r²SCAN with spin-orbit coupling run on CsKAg4Te2Se (C2/m), temperature: 300, doping: 20 finished: transport effective mass of electrons for n = 10²⁰ cm⁻³ at 300 K = 0.57 m₀, doping-optimized n-type power factor at 300 K for a 10 fs scattering time = 2.2 μW/(cm K²), doping-optimised n-type power factor along the most favourable axis at 300 K for a 10 fs scattering time = 3.7 μW/(cm K²), hole m*_cond at p = 10²⁰ cm⁻³ and 300 K = 0.44 m₀, maximum p-type power factor at 300 K (τ = 10 fs) = 5.6 μW/(cm K²), peak thermoelectric power factor (PF) for holes along the most favourable axis at 300 K with a constant relaxation time of 10 fs = 14.8 μW/(cm K²)